Calculations on palladium gold silicide (PdAuSi) (F-43m, #216) with DFT (r2SCAN) yield a reflectance (450 nm) of 47 %, a reflectance (550 nm) of 75 %, a reflectance (633 nm) of 90 % and a reflectance (650 nm) of 91 %.
With DFT (r2SCAN), we obtain for La2IrPtIn4 intermetallic (Amm2, #38) a reflectance (450 nm) of 51 %, a reflectance (550 nm) of 52 %, a reflectance (633 nm) of 55 % and a reflectance (650 nm) of 55 %.
With DFT (r2SCAN), we obtain for Nb3WMn4 (Pmmm) a reflectance (450 nm) of 60 %, a reflectance (550 nm) of 64 %, a reflectance (633 nm) of 64 % and a reflectance (650 nm) of 63 %.
With DFT (r2SCAN), we obtain for C14 zirconium dialuminide a reflectance (450 nm) of 54 %, a reflectance (550 nm) of 54 %, a reflectance (633 nm) of 54 % and a reflectance (650 nm) of 55 %.
Calculations on SnTi4PN2 (P-6m2, #187) with DFT (r2SCAN) yield a reflectance (450 nm) of 51 %, a reflectance (550 nm) of 52 %, a reflectance (633 nm) of 55 % and a reflectance (650 nm) of 57 %.
With DFT (r2SCAN), we obtain for V2W (Fd-3m) a reflectance (450 nm) of 61 %, a reflectance (550 nm) of 64 %, a reflectance (633 nm) of 59 % and a reflectance (650 nm) of 57 %.
Calculations on Sc4RhPdGa2 intermetallic (R-3m, #166) with DFT (r2SCAN) yield a reflectance (450 nm) of 36 %, a reflectance (550 nm) of 32 %, a reflectance (633 nm) of 34 % and a reflectance (650 nm) of 37 %.
With DFT (r2SCAN), we obtain for nickel zinc silicide (Ni2ZnSi) (Fm-3m, #225) a reflectance (450 nm) of 43 %, a reflectance (550 nm) of 30 %, a reflectance (633 nm) of 39 % and a reflectance (650 nm) of 41 %.
With DFT (r2SCAN), we obtain for Ta3H2 (C2/m) a reflectance (450 nm) of 51 %, a reflectance (550 nm) of 52 %, a reflectance (633 nm) of 53 % and a reflectance (650 nm) of 53 %.
Calculations on MgZr5Rh6 intermetallic (Immm, #71) with DFT (r2SCAN) yield a reflectance (450 nm) of 40 %, a reflectance (550 nm) of 40 %, a reflectance (633 nm) of 44 % and a reflectance (650 nm) of 46 %.
Calculations on AuTeSe (P2/c) with r²SCAN+rVV10 yield a reflectance (450 nm) of 54 %, a reflectance (550 nm) of 65 %, a reflectance (633 nm) of 65 % and a reflectance (650 nm) of 64 %.
With DFT (r2SCAN), we obtain for Zr6OS (R-3) a reflectance (450 nm) of 54 %, a reflectance (550 nm) of 53 %, a reflectance (633 nm) of 53 % and a reflectance (650 nm) of 53 %.